Formula  Space group  System  Theory  Remark  Result
FrAg₃S₂  #164  -  PET-MAD-S 1.6 (machine-learned potential)  doubtful: it relaxed to a cell whose proportions differ from the given one's by over 8%  polycrystalline shear modulus in the Voigt-Reuss-Hill approximation 8.51 GPa; Young's modulus (Voigt–Reuss–Hill average) 21.41 GPa; c11 27.87 GPa; c12 10.18 GPa; c13 10.10 GPa; c33 18.50 GPa
Lu3C2  P-3m1  -  MACE-MPA-0 (machine-learned potential)  -  lowest ω_opt(Γ) (< 0 if imaginary) 55.00 cm-1
Cs₂SrPb₂Se₄  #12  -  r2SCAN+rVV10  -  volume 35.8 A^3/atom
Nb2Rh  I4/mcm  -  DFT-r2SCAN  -  density of states N(E) averaged over approximately E_F ± 0.2 eV 0.778 states/eV per atom; polarization-averaged intraband plasma energy 3.349 eV; Drude plasma frequency for light polarized in the basal plane 3.366 eV; Drude plasma energy ħω_p along the c axis 3.316 eV; mean ρ_0 × λ over crystal directions 14.71 10⁻¹⁶ Ω m²; ρ_0λ within the basal plane 14.72 10⁻¹⁶ Ω m²
WPd2  I4/mmm  -  TM  -  density of states N(E) averaged over approximately E_F ± 0.2 eV 0.666 states/eV per atom; average electron speed at the Fermi level 1.937 10⁵ m/s
YTlGeCl₆  #149  on the lattice of YTlGeBr6  DFT-PBEsol  without LO-TO splitting  ω_max(Γ) 240 cm-1
Ti₆HfSiC₄  #187  -  PET-MAD-S 1.6 (machine-learned potential)  -  formation energy per atom -0.86 eV/atom
VRuFe4  F-43m  -  DFT-r2SCAN  doubtful  volume 12.7 A^3/atom
CsK₂In₂I₅  #12  -  DFT-PBEsol  -  volumetric mass density 4.061 g cm⁻³; mean nearest-neighbor separation 3.454 Å; lattice parameter a 16.54 Å; b 5.000 Å; unit cell dimension c 12.18 Å; ∠(a, c) of the conventional cell 119.2 °
ZnSiN₂  #166  +0.5% uniaxial strain along [11-20]  DFT (LDA)  -  volume 8.4 A^3/atom
SnSi₃CGe₃  #160  -  GFN1-xTB (tight binding)  -  density of states N(E) averaged over approximately E_F ± 0.2 eV 0.119 states/eV per atom
Sc₃Rh₃Fe₂CoCd₃  #44  -  PBEsol+DMFT  -  calculated bandgap energy 0.00 eV
Ga2SeS  P2/m  -  DFT-HSE06  -  volume 25.0 A^3/atom
Mg5Zn  P-6m2  -  PET-MAD-S 1.6 (machine-learned potential)  -  volume 21.2 A^3/atom
LaCo₃Cu₂  #191  -  DFT-r2SCAN  -  calculated bandgap energy 0.00 eV
Ga₃AlN₃As  #6  -1.2% biaxial strain in the (001) plane  DFT-r2SCAN  -  volume 13.3 A^3/atom